DFT results

diamond cubic Si (space group Fd$\bar{3}$m, cubic), complex formed by Te on a lattice site and Au on a lattice site, in its lowest form at each charge; hybrid DFT (HSE06) (remark: the spin is unsure; it may have changed its form); formation enthalpy change of the defect in charge state +1 with uniaxial loading along [110] to -1% strain, preferred orientation, Fermi energy at the valence-band edge: 0 meV